DFT results

With r2SCAN+U, we obtain for Li$_9$Cr$_2$F$_{15}$ in P$\bar{1}$ (remark: the magnetic order is undecided) a net magnetic moment of 0.23 μB/atom.

Calculations on BaIF in Pnma with r²SCAN yield a net magnetic moment of 0.00 μB/atom.

Calculations on Li$_4$MgN$_2$ in I4$_1$/amd with r²SCAN yield a net magnetic moment of 0.00 μB/atom.

With r²SCAN, we obtain for NaMgPO4 in I-4 a net magnetic moment of 0.00 μB/atom.

With HSE06+D3, we obtain for P4S in Amm2 a net magnetic moment of 0.00 μB/atom.

Calculations on SmSI in Pmmn with r2SCAN+rVV10 (remark: 4f moments left out) yield a net magnetic moment of 0.00 μB/atom.

With r2SCAN+rVV10, we obtain for Na$_3$AsSe$_4$ in I$\bar{4}$3m a net magnetic moment of 0.00 μB/atom.

With r²SCAN, we obtain for SnP$_2$S$_7$ in C2 a net magnetic moment of 0.00 μB/atom.

With r2SCAN+rVV10, we obtain for ZnIr$_2$Te$_4$ in Fd$\bar{3}$m a net magnetic moment of 0.00 μB/atom.

Calculations on KPdH$_2$ in Cmcm with r2SCAN+rVV10 yield a net magnetic moment of 0.00 μB/atom.

Calculations on LiSrSb in P-6m2 with LDA yield a net magnetic moment of 0.00 μB/atom.

Calculations on InAlO$_3$ in R$\bar{3}$ with r²SCAN yield a net magnetic moment of 0.00 μB/atom.